Calculated properties

| crystal | symmetry | system | functional | remark | result |
|---|---|---|---|---|---|
| sapphire (Al₂O₃) | - | Fe interstitial (Feᵢ), spin-polarized, total moment 3 μB at charge state +1 and 2 μB at charge state 0 | HSE06 | such values missed their lab check | emission FWHM at 0 K for hole capture in charge state 0 0.77 eV |
| rutile TiO₂ | - | Co substituting for Ti (Co_{Ti}), spin-polarized, total moment 4 μB at charge state -1 and 3 μB at charge state -2 | HISS | the spin is unsure; depends on the cell's size; such values missed their lab check | FWHM at 0 K of the luminescence from electron capture by a centre of charge -1 0.61 eV |
| wurtzite AlN | P6₃mc | Pd substituting for Al (Pd_{Al}), spin-polarized, total moment 3 μB at charge state 0 and 2 μB at charge state -1 | HISS | such values missed their lab check | FWHM at 0 K of the luminescence from electron capture by a centre of charge 0 0.54 eV; emission FWHM at 0 K for hole capture in charge state -1 0.51 eV |
| wurtzite ZnO | P6₃mc | Au substituting for Zn (Au_{Zn}), spin-polarized, total moment 1 μB at charge state +2 and 0 μB at charge state +1 | HISS | such values missed their lab check | FWHM at 0 K of the luminescence from electron capture by a centre of charge +2 0.44 eV |